Computed values

compound, symmetry, system, functional, remark, substitutional energy [eV]
La2PtGe3, Pmm2, "Ba substituting for La (next to 10 Ge and 2 Pt), 1 in 8", r²SCAN+SOC, doubtful: it includes the strain energy of another functional's geometry, 1.0
LiInPb2O6, "R3, no. 146", "Sn replacing In, substitution level 1/4", PET-OMat-S (machine-learned potential), -, -1.0
Ba5V5O14, "P-3m1, no. 164", "Cr replacing vanadium (site 2 of 3), substitution level 1/5", BEEF-vdW, -, 1.0
PtPd3Ni4Si8, "Pm, no. 6", "Al replacing Ni (10-fold site), substitution level 1/8", BEEF-vdW, doubtful: it includes the strain energy of another functional's geometry, 1.8
Nb13Rh3, "Amm2, no. 38", "Pt replacing Rh (next to 11 Nb and 3 Rh), substitution level 1/6", PBEsol, -, -0.3
ZrNi2Si2, "I4/mmm, no. 139", "Al replacing Ni, substitution level 1/10", r2SCAN, -, 0.8
MgLa2InN, "P4/mmm, no. 123", "Pb replacing Mg, substitution level 1/6", PBEsol, -, 0.3
B2 VRu, -, "Lu replacing vanadium, substitution level 1/16", PBEsol, -, 0.1
Hf3Zr2SSe9, P3m1, "Bi substituting for Se (site 1 of 9), 1 in 36", PBEsol, doubtful: it includes the strain energy of another functional's geometry, 2.4
Cs2AgInCl6, I4/mmm, "S substituting for Cl, 1 in 18", PBEsol, -, 2.6
ordered PdNiGe1.25Si0.75, "Pm, no. 6", "Al replacing Ni (next to 5 Ge, 3 Ni, 1 Pd and 1 Si), substitution level 1/8", HSE06, -, 1.6
Mg3TiZn8, "P3m1, no. 156", "Sn replacing Mg (next to 4 Mg and 12 Zn), substitution level 1/9", HSE06, -, 0.6